Simulation summary

Within r2SCAN+rVV10, tetragonal Au4Ag [I4/m, No. 87] is found to have a volumetric mass density of 17.34 g/cc, an energy above the convex hull of competing phases of 3 meV/atom, a cohesive energy of 3.73 eV atom⁻¹ and an electronic density of states at the Fermi level N(EF) of 0.25 per eV per atom.

Within r2SCAN, Ta2Ru [I4/mmm] is found to have a volumetric mass density of 15.57 g/cc, an energy above the convex hull of competing phases of 15 meV/atom, a cohesive energy of 7.70 eV atom⁻¹ and an electronic density of states at the Fermi level N(EF) of 0.65 per eV per atom.

Within r2SCAN+rVV10, cubic Ti3CBi [Pm-3m, No. 221] is found to have a volumetric mass density of 7.71 g/cc, an energy above the convex hull of competing phases of 149 meV/atom, a cohesive energy of 5.47 eV atom⁻¹ and an electronic density of states at the Fermi level N(EF) of 0.92 per eV per atom.

monoclinic La2C3N6 [C2/c, No. 15] was studied in r2SCAN+rVV10, where its volumetric mass density equals 4.34 g/cc, its energy above the convex hull of competing phases equals 12 meV/atom and its cohesive energy equals 6.43 eV atom⁻¹.

tetragonal Mg7Ag16CaGe8O32 [I-4, No. 82] was studied in r2SCAN, where its volumetric mass density equals 5.64 g/cc, its energy above the convex hull of competing phases equals 57 meV/atom and its cohesive energy equals 4.31 eV atom⁻¹.

Within r2SCAN, hexagonal VHfB4 [P6/mmm, No. 191] is found to have a volumetric mass density of 8.55 g/cc, an energy above the convex hull of competing phases of 41 meV/atom, a cohesive energy of 6.85 eV atom⁻¹ and an electronic density of states at the Fermi level N(EF) of 0.30 per eV per atom.

monoclinic HgLa2O2S2 [C2/m, No. 12] was studied in r2SCAN, where its volumetric mass density equals 5.80 g/cc, its energy above the convex hull of competing phases equals -8 meV/atom and its cohesive energy equals 5.39 eV atom⁻¹.

orthorhombic TlNbTi2 [Cmcm, No. 63] was studied in r2SCAN, where its volumetric mass density equals 8.93 g/cc, its energy above the convex hull of competing phases equals 9 meV/atom, its cohesive energy equals 4.52 eV atom⁻¹ and its electronic density of states at the Fermi level N(EF) equals 0.98 per eV per atom.

triclinic Pd15FeSe32 [P-1, No. 2] was studied in r2SCAN, where its volumetric mass density equals 6.92 g/cc, its energy above the convex hull of competing phases equals 21 meV/atom and its cohesive energy equals 3.37 eV atom⁻¹.

tetragonal ZnNbTi2 [I4/mmm, No. 139] was studied in r2SCAN, where its volumetric mass density equals 6.42 g/cc, its energy above the convex hull of competing phases equals 55 meV/atom, its cohesive energy equals 4.40 eV atom⁻¹ and its electronic density of states at the Fermi level N(EF) equals 0.85 per eV per atom.

Within r2SCAN+rVV10, orthorhombic Cu2Y2Ge3 [Cmcm, No. 63] is found to have a volumetric mass density of 6.90 g/cc, an energy above the convex hull of competing phases of 10 meV/atom, a cohesive energy of 4.86 eV atom⁻¹ and an electronic density of states at the Fermi level N(EF) of 0.22 per eV per atom.

Within r2SCAN, antiperovskite CdNi3N is found to have a volumetric mass density of 9.04 g/cc, an energy above the convex hull of competing phases of -84 meV/atom, a cohesive energy of 4.04 eV atom⁻¹ and an electronic density of states at the Fermi level N(EF) of 0.50 per eV per atom.

Within r2SCAN, orthorhombic RhCa [Cmcm, No. 63] is found to have a volumetric mass density of 5.78 g/cc, an energy above the convex hull of competing phases of 48 meV/atom, a cohesive energy of 4.11 eV atom⁻¹ and an electronic density of states at the Fermi level N(EF) of 0.47 per eV per atom.

Within r2SCAN, monoclinic Ga2RuNp [P21/m, No. 11] is found to have a volumetric mass density of 10.95 g/cc, an energy above the convex hull of competing phases of -59 meV/atom, a cohesive energy of 4.64 eV atom⁻¹ and an electronic density of states at the Fermi level N(EF) of 0.57 per eV per atom.

Ta3GaB [Cmcm] was studied in r2SCAN, where its volumetric mass density equals 13.71 g/cc, its cohesive energy equals 7.06 eV atom⁻¹ and its electronic density of states at the Fermi level N(EF) equals 0.359 per eV per atom.

Within r2SCAN+rVV10, orthorhombic OsThB4 [Cmmm, No. 65] (no spin) is found to have a volumetric mass density of 11.74 g/cc, a cohesive energy of 7.26 eV atom⁻¹ and an electronic density of states at the Fermi level N(EF) of 0.234 per eV per atom.

Within r2SCAN+rVV10, Y6As5Te [C2/m] is found to have a volumetric mass density of 5.70 g/cc, an energy above the convex hull of competing phases of 0 meV/atom, a cohesive energy of 5.48 eV atom⁻¹ and an electronic density of states at the Fermi level N(EF) of 0.17 per eV per atom.

Within r2SCAN, cubic PbHf3N [Pm-3m, No. 221] is found to have a volumetric mass density of 13.90 g/cc, an energy above the convex hull of competing phases of 297 meV/atom, a cohesive energy of 5.91 eV atom⁻¹ and an electronic density of states at the Fermi level N(EF) of 1.24 per eV per atom.

Within r2SCAN, SrGa2S4 [Cccm] is found to have a volumetric mass density of 3.53 g/cc, an energy above the convex hull of competing phases of 14 meV/atom and a cohesive energy of 4.10 eV atom⁻¹.

In3SbS6 [P21/m] was studied in r2SCAN+rVV10, where its volumetric mass density equals 4.76 g/cc, its energy above the convex hull of competing phases equals 32 meV/atom and its cohesive energy equals 3.55 eV atom⁻¹.

orthorhombic Ga2InN3 [Cmc21, No. 36] was studied in r2SCAN, where its volumetric mass density equals 6.50 g/cc, its energy above the convex hull of competing phases equals 12 meV/atom and its cohesive energy equals 4.20 eV atom⁻¹.

Within r2SCAN+rVV10, SrGa2 [P6/mmm] is found to have a volumetric mass density of 4.97 g/cc, an energy above the convex hull of competing phases of -46 meV/atom, a cohesive energy of 3.27 eV atom⁻¹ and an electronic density of states at the Fermi level N(EF) of 0.39 per eV per atom.

Within r2SCAN, orthorhombic Zr4HfN6 [Cmcm, No. 63] is found to have a volumetric mass density of 7.77 g/cc, an energy above the convex hull of competing phases of 38 meV/atom, a cohesive energy of 7.10 eV atom⁻¹ and an electronic density of states at the Fermi level N(EF) of 0.24 per eV per atom.

monoclinic Al3Cu8 [C2/m, No. 12] was studied in r2SCAN+rVV10, where its volumetric mass density equals 7.41 g/cc, its energy above the convex hull of competing phases equals 11 meV/atom, its cohesive energy equals 4.22 eV atom⁻¹ and its electronic density of states at the Fermi level N(EF) equals 0.28 per eV per atom.

tetragonal SnHf24Ge7O64 [P-42m, No. 111] was studied in r2SCAN, where its volumetric mass density equals 9.45 g/cc, its energy above the convex hull of competing phases equals 21 meV/atom and its cohesive energy equals 7.10 eV atom⁻¹.

Within r2SCAN, cubic Sn3Ce [Pm-3m, No. 221] is found to have a volumetric mass density of 7.75 g/cc, an energy above the convex hull of competing phases of -7 meV/atom, a cohesive energy of 3.97 eV atom⁻¹ and an electronic density of states at the Fermi level N(EF) of 0.76 per eV per atom.

Within PBEsol, tetragonal PdSr4Ba11O16 [I4/mmm, No. 139] is found to have a volumetric mass density of 6.01 g/cc and an energy above the convex hull of competing phases of 115 meV/atom.

Measurements on Ni3Se4 (C2/m) find a density of 6.88 g/cm³ (wilkmanite). Within r2SCAN+rVV10, monoclinic Ni3Se4 is found to have a volumetric mass density of 6.99 g/cc, an energy above the convex hull of competing phases of 33 meV/atom, a cohesive energy of 3.99 eV atom⁻¹ and an electronic density of states at the Fermi level N(EF) of 0.42 per eV per atom.

cubic Zr3Mg [Pm-3m, No. 221] was studied in r2SCAN+rVV10, where its volumetric mass density equals 5.56 g/cc, its energy above the convex hull of competing phases equals 58 meV/atom, its cohesive energy equals 4.89 eV atom⁻¹ and its electronic density of states at the Fermi level N(EF) equals 0.94 per eV per atom.

Within r2SCAN, triclinic IrSn11Sr4O16 [P1, No. 1] is found to have a volumetric mass density of 5.95 g/cc, an energy above the convex hull of competing phases of 216 meV/atom and a cohesive energy of 4.70 eV atom⁻¹.

triclinic In8TcP7F48 [P-1, No. 2] was studied in HSEsol, where its volumetric mass density equals 3.48 g/cc and its energy above the convex hull of competing phases equals 87 meV/atom.

Within r2SCAN+rVV10, orthorhombic InAg2Te3 [Imm2, No. 44] is found to have a volumetric mass density of 6.11 g/cc, an energy above the convex hull of competing phases of 56 meV/atom, a cohesive energy of 2.93 eV atom⁻¹ and an electronic density of states at the Fermi level N(EF) of 0.50 per eV per atom.